We ran PET-MAD-S 1.6 (machine-learned potential) on ordered In₀.₅Al₀.₅As₀.₇₅P₀.₂₅ (space group Pm) and found that its average volume per atom is 24.8 A^3/atom.
When GaInS₃ (space group R3c) (+3% biaxial strain in the (0001) plane) is calculated with r²SCAN, the a-axis lattice constant is 6.578 Å, the lattice parameter c is 16.81 Å, the theoretical density is 4.440 g/cm³, the ⟨dNN⟩ is 2.443 Å, the smallest first-neighbour distance of gallium is 2.402 Å and the longest Ga–neighbour distance in the first coordination sphere is 2.700 Å.
We ran PBEsol on zinc metastannate (ZnSnO₃) (space group R32) (at 5 GPa) and found that its average volume per atom is 11.1 A^3/atom.
We ran PET-OMat-S (machine-learned potential) on CHfSiSn (space group P3m1) (remark: doubtful: the cell's symmetry or starting geometry may have kept it from a lower structure) and found that its E_form is 0.49 eV per atom.
When ordered VW₀.₅Mo₀.₅Si₄ (space group Cmm2) is calculated with PET-OMAD-S (machine-learned potential) (remark: without LO-TO splitting), the top zone-centre optical mode is 425 cm^-1.
We ran PBE on rock-salt lithium chloride (space group Fm3̄m) (+2.4% biaxial strain in the (110) plane) and found that its E_strained − E_unstrained is 4.076 meV atom⁻¹ and its direction-averaged in-plane stress σip (positive for tension) is 1.543 GPa.
When Ge₃Ti₃V₂ (space group P6₃/mcm) (-1.6% uniaxial strain along [0001]) is calculated with MACE-MPA-0 (machine-learned potential), the E_strained − E_unstrained is 3.904 meV atom⁻¹ and the axial stress under uniaxial loading (tensile positive) is -5.148 GPa.
We ran r2SCAN+rVV10 on tantalum diselenide (TaSe₂) (space group P6₃/mmc) and found that its elastic stiffness c33 is 49.01 GPa, its elastic stiffness c44 is 8.77 GPa and its Poisson's ratio from the Hill-averaged bulk and shear moduli is 0.267.
When ZrHfC2 (space group P4/mmm) is calculated with PBE, the elastic stiffness c33 is 484.9 GPa, the elastic stiffness c44 is 161.0 GPa, the Poisson's ratio from the Hill-averaged bulk and shear moduli is 0.203, the longitudinal wave velocity of the polycrystalline aggregate is 6.948 km s⁻¹, the polycrystalline transverse sound velocity is 4.243 km s⁻¹ and the ΘD (elastic) is 596.4 K.
We ran PBEsol on ordered Ge₁.₅Si₁.₅N₄ (space group R3) (-2.4% biaxial strain in the (0001) plane) and found that its direction-averaged in-plane stress σip (positive for tension) is -12.75 GPa.
When Au₃PdSn (space group P3m1) is calculated with PET-OMAD-S (machine-learned potential), the average volume per atom is 19.1 A^3/atom.
We ran PBEsol on ordered W₀.₅Mo₀.₅ (space group Cmmm) (-2% biaxial strain in the (100) plane) and found that its DOS(EF) is 0.549 states/eV per atom, its mean magnitude of the group velocity on the Fermi surface is 8.121 10⁵ m/s, its E_strained − E_unstrained is 23.61 meV atom⁻¹ and its direction-averaged in-plane stress σip (positive for tension) is -12.30 GPa.
We ran PBEsol on cubic barium stannate (-2% biaxial strain in the (111) plane) and found that its a-axis lattice constant is 4.087 Å, its theoretical density is 7.401 g/cm³, its ⟨dNN⟩ is 2.206 Å, its smallest first-neighbour distance of tin is 2.043 Å, its longest Sn–neighbour distance in the first coordination sphere is 2.043 Å and its strain perpendicular to the (111) plane is 1.321 %. Experiment gives unstrained BaSnO3 (Pm-3m) a density of 7.24 g/cm³. Experiment gives unstrained BaSnO3 (cubic, Pm-3m) a = 4.117 Å.
When InKOSe (space group Pmm2) is calculated with LDA, the E_form is -1.22 eV per atom.
When Cu₂IN₂Sc (space group I4̄m2) is calculated with PBE, the E_form is -0.27 eV per atom.
When Co₂Cu (space group I4/mmm) is calculated with EAM (force field), the average volume per atom is 11.4 A^3/atom.